First-principles data

Compound; Case; Functional; Remark; Ground-state partial charge on W from Bader analysis [e]; net Bader charge of the core-ionized tungsten atom, core-hole charge included [e]
clean W(110) surface; "surface W atom (bonded to H and 10 W, and to Si of the adsorbate; 0.1 Å above the adsorbate-free surface's top heavy atom; one of 2 alike) beside the adsorbed product of the step SiH2Cl2 → SiH2Cl* + Cl*, θ = 0.88 nm⁻²"; r2SCAN on r2SCAN+rVV10 geometries; the product may have lower forms; 0.14; -0.50